First-principles data

crystal  space group  case  method  remark  result
ordered MnSe0.5Te0.5  P-6m2  -1.2% isotropic strain within the (0001) plane  DFT-PBEsol  doubtful  density of states within about 0.2 eV of the Fermi level 0.125 states/eV per atom
Fe3CoB4  Imm2  -0.5% uniaxial strain along [100]  DFT-PBE  -  density of states within about 0.2 eV of the Fermi level 0.568 states/eV per atom; spin polarisation near the Fermi level -54.47 %; largest spin moment on one atom 1.596 μB; energy relative to the unstrained cell 0.230 meV/atom; uniaxial stress, positive in tension -1.612 GPa